Simulation summary

α-cristobalite SiO2(101) with 4.9 single silanols per nm², reaction O-H* + SiH3(NSi2H6) → O-SiH2(NSi2H6)* + H2 (first ligand exchange), 1.63 nm² cell by r2SCAN+rVV10 (remark: charges from the smooth valence density) -> effective Bader charge at the TS geometry of the O atom taking part in the reaction -1.55 e, effective Bader charge at the TS geometry of the Si atom taking part in the reaction 2.84 e